DFT results

* K<sub>2</sub>AcSbTe<sub>4</sub> (P2/m): mBEEF enthalpy of formation -1.12 eV atom⁻¹
* SrAgIn (Imm2): OFR2 (remark: doubtful: it includes the strain energy of another functional's geometry) enthalpy of formation -0.43 eV atom⁻¹